Simulation summary

monoclinic GaAl4As4Sb (space group Cm) by hybrid DFT (HSE06) → lattice parameter a 7.069 Å, unit cell dimension b 4.082 Å, c-axis length 16.86 Å, ρ_calc 4.129 g cm⁻³, average nearest-neighbour interatomic distance 2.475 Å, mean Ga–neighbor distance (4 nearest neighbors) 2.483 Å